## orthorhombic Na2SeO4 (Fddd), neutral Na_i center, 28 atoms per supercell
PBEsol results
total spin magnetic moment of the cell: 1 Bohr magnetons
maximum atom-resolved spin moment: 0.267 Bohr magnetons

## rhombohedral ordered Ge0.5Si2.5N4 (R-3m), neutral N_i center, 28 atoms per supercell
PBE results
total spin magnetic moment of the cell: 1 Bohr magnetons
maximum atom-resolved spin moment: 0.449 Bohr magnetons

## orthorhombic Ta2O5 (Pmmn), F_O center (site 2 of 3), x_F = 10%
vdW-DF-cx results
remark: doubtful
total spin magnetic moment of the cell: 0.052 Bohr magnetons
maximum atom-resolved spin moment: 0.029 Bohr magnetons

## InGa3SeS3 (P3m1), I substituting for Se, 1 in 4
r²SCAN+D4 results
remark: doubtful
total spin magnetic moment of the cell: 1 Bohr magnetons

## MgAl2O4 (Imma), Zn substituting for Al (6-fold site), 1 in 8
r2SCAN results
total spin magnetic moment of the cell: 1 Bohr magnetons
maximum atom-resolved spin moment: 0.150 Bohr magnetons

## orthorhombic MnZnF4 (Cmmm), neutral v_F center (next to 2 Mn and 1 Zn), 24 atoms per supercell
PBE results
total spin magnetic moment of the cell: 19 Bohr magnetons
maximum atom-resolved spin moment: 4.461 Bohr magnetons

## orthorhombic ordered Sn0.75Ge0.25O2 (Immm), neutral v_Sn center (site 1 of 2), 24 atoms per supercell
PBE results
total spin magnetic moment of the cell: 3.999 Bohr magnetons
maximum atom-resolved spin moment: 0.375 Bohr magnetons

## orthorhombic ordered W0.25Mo0.75S2 (Pmm2), Bi_Mo center (site 2 of 3), sublattice concentration 1/6
PBE results
remark: doubtful
total spin magnetic moment of the cell: 0.099 Bohr magnetons
maximum atom-resolved spin moment: 0.018 Bohr magnetons

## MgCdSSe (P3m1), neutral Cd vacancy, 36-atom cell
PBEsol results
total spin magnetic moment of the cell: 1.908 Bohr magnetons
maximum atom-resolved spin moment: 0.242 Bohr magnetons

## rhombohedral InAlS3 (R-3), Hg_Al center, sublattice concentration 1/6
PBE results
remark: doubtful: the moment doesn't fit the electron count, so bands are partly filled on this k-mesh
total spin magnetic moment of the cell: 0.751 Bohr magnetons
maximum atom-resolved spin moment: 0.071 Bohr magnetons

## monoclinic GeSi2O6 (C2), Bi_Ge center, sublattice concentration 1/4
PBE results
total spin magnetic moment of the cell: 1 Bohr magnetons
maximum atom-resolved spin moment: 0.148 Bohr magnetons

## Mg2SnGeO6 (R3), Bi substituting for Ge, 1 in 4
PBEsol results
total spin magnetic moment of the cell: 0.938 Bohr magnetons
maximum atom-resolved spin moment: 0.167 Bohr magnetons

## orthorhombic ordered Sn0.5Ge0.5O2 (Pmn21), neutral v_Sn center, 24 atoms per supercell
r2SCAN results
total spin magnetic moment of the cell: 4 Bohr magnetons
maximum atom-resolved spin moment: 0.647 Bohr magnetons

## Cd5ZnS5Se (P2), As substituting for S (site 2 of 3), 1 in 10
PBEsol results
remark: doubtful
total spin magnetic moment of the cell: 0.333 Bohr magnetons
maximum atom-resolved spin moment: 0.074 Bohr magnetons

## trigonal In2Ga6Se5S3 (P3m1), Cd_Ga center (site 2 of 6), x_Cd = 16.7%
PBE+D3(BJ) results
remark: doubtful
total spin magnetic moment of the cell: 0.218 Bohr magnetons
maximum atom-resolved spin moment: 0.125 Bohr magnetons

## rhombohedral ordered Ge1.5Si1.5N4 (R3), neutral v_N center (next to 3 Ge), 28 atoms per supercell
SCAN results
total spin magnetic moment of the cell: 1 Bohr magnetons
maximum atom-resolved spin moment: 0.131 Bohr magnetons

## trigonal In2Ga3AlN6 (P3m1), Pb_In center (site 2 of 2), sublattice concentration 1/8
HSEsol results
remark: doubtful
total spin magnetic moment of the cell: 0.500 Bohr magnetons
maximum atom-resolved spin moment: 0.143 Bohr magnetons

## rhombohedral B6As (R-3m), Se_As center, sublattice concentration 1/4
HSEsol results
remark: doubtful
total spin magnetic moment of the cell: 0.000 Bohr magnetons
maximum atom-resolved spin moment: 0.000 Bohr magnetons

## SnSSe (Cm), Sb substituting for Se (site 1 of 3), 1 in 9
LDA results
remark: doubtful
total spin magnetic moment of the cell: 0.001 Bohr magnetons
maximum atom-resolved spin moment: 0.000 Bohr magnetons

## ilmenite MgSnO3, Li_Mg center, sublattice concentration 1/8
PBE+D3(BJ) results
total spin magnetic moment of the cell: 0.990 Bohr magnetons
maximum atom-resolved spin moment: 0.110 Bohr magnetons

## tetragonal ZnO (P42/mnm), Ag_Zn center, sublattice concentration 1/16
PBEsol results
total spin magnetic moment of the cell: 0.963 Bohr magnetons
maximum atom-resolved spin moment: 0.275 Bohr magnetons

## HfTiO4 (C2/m), neutral Hf vacancy, 36-atom cell
r2SCAN results
total spin magnetic moment of the cell: 0.000 Bohr magnetons
maximum atom-resolved spin moment: 0.413 Bohr magnetons

## rhombohedral Cd3Hg2Zn2Te7 (R3m), Sb_Te center (site 3 of 7), x_Sb = 4.76%
PBE+D3 results
remark: doubtful
total spin magnetic moment of the cell: 0.456 Bohr magnetons
maximum atom-resolved spin moment: 0.109 Bohr magnetons

## trigonal SnSi5C6 (P3m1), neutral v_Si center (site 2 of 5), 48 atoms per supercell
PBEsol results
remark: doubtful: the cell isn't fully relaxed
total spin magnetic moment of the cell: 0.013 Bohr magnetons
maximum atom-resolved spin moment: 0.004 Bohr magnetons